Compound, Symmetry, System, Theory, Remark, Result
α-Al2O3, R-3c, "N on O's site next to a vacancy of O, charge +2, spin 1/2, about C1 symmetry, nucleus: N with 4 Al at 1.86 to 2.21 Å, part of the defect and with the most spin", r2SCAN on HSE06 geometries, in a test radical the isotropic part was over 25% off the all-electron value, ¹⁴N isotropic hyperfine coupling constant 46.6 MHz; ¹⁴N dipolar HFCC A_dip (A∥ = A_iso + 2A_dip) 38.5 MHz
wurtzite AlN, "P63mc, No. 186", "N self-interstitial (N(i)), charge +1, spin 1, about Cs symmetry, nucleus: N with 4 Al at 1.84 to 1.91 Å, 2.78 Å from the atom with the most spin, mean of 6 alike", PBEsol on HSE06 geometries, -, ¹⁴N isotropic hyperfine coupling constant 2.72 MHz; ¹⁴N dipolar HFCC A_dip (A∥ = A_iso + 2A_dip) 1.02 MHz; e²Qq/h (¹⁴N) -0.34 MHz; spin density integrated over the atom's Voronoi cell 0.036 electrons
sinoite (Si2N2O), -, "H–H defect pair (H(i)–H(i)), charge +1, spin 1/2, about C1 symmetry, nucleus: N with 3 Si at 1.72 to 1.73 Å, 2.46 Å from the atom with the most spin", HSE06 hybrid DFT, this charge is never the stable one, ¹⁴N isotropic hyperfine coupling constant 7.83 MHz; ¹⁴N dipolar HFCC A_dip (A∥ = A_iso + 2A_dip) 2.83 MHz; e²Qq/h (¹⁴N) -2.03 MHz; η 0.04; spin density integrated over the atom's Voronoi cell 0.047 electrons; local s-channel spin population (PAW-sphere projection) 0.003 electrons
beta-Si3N4, P63/m, "Mg on Si's site, charge 0, spin 1, about Cs symmetry, nucleus: N with 2 Si at 1.73 to 1.74 Å and 1 Mg at 1.98 Å, with the most spin", PBEsol on HSE06 geometries, -, ¹⁴N isotropic hyperfine coupling constant 6.69 MHz; ¹⁴N dipolar HFCC A_dip (A∥ = A_iso + 2A_dip) 12.9 MHz; e²Qq/h (¹⁴N) 3.29 MHz; spin density integrated over the atom's Voronoi cell 0.540 electrons
h-BN, "P63/mmc, No. 194", "N vacancy (V(N)), at the measured lattice, charge 0, spin 1/2, about Cs symmetry, nucleus: N with 3 B at 1.44 to 1.48 Å, 2.81 Å from the atom with the most spin, mean of 2 alike", DD-PBE0 on HSE06 geometries, -, ¹⁴N isotropic hyperfine coupling constant -1.96 MHz; ¹⁴N dipolar HFCC A_dip (A∥ = A_iso + 2A_dip) 0.27 MHz; e²Qq/h (¹⁴N) 0.89 MHz; spin density integrated over the atom's Voronoi cell 0.004 electrons
wurtzite GaN, P63mc, "O on N's site next to interstitial F, charge +1, spin 1/2, about C1 symmetry, nucleus: N with 3 Ga at 1.89 to 1.95 Å, with the most spin", DD-PBE0 on HSE06 geometries, this charge is never the stable one, ¹⁴N isotropic hyperfine coupling constant 29.7 MHz; ¹⁴N dipolar HFCC A_dip (A∥ = A_iso + 2A_dip) 38.6 MHz; e²Qq/h (¹⁴N) 4.01 MHz; spin density integrated over the atom's Voronoi cell 0.798 electrons
wurtzite ZnO, P63mc, "N on O's site, charge 0, spin 1/2, about Cs symmetry, nucleus: N with 4 Zn at 1.96 to 2.01 Å, part of the defect and with the most spin", HSE06 hybrid DFT, its structure isn't quite that of the measured centre, ¹⁴N isotropic hyperfine coupling constant 19.3 MHz; ¹⁴N dipolar HFCC A_dip (A∥ = A_iso + 2A_dip) 32.0 MHz; e²Qq/h (¹⁴N) 5.53 MHz; η 0.01; spin density integrated over the atom's Voronoi cell 0.695 electrons; local s-channel spin population (PAW-sphere projection) 0.016 electrons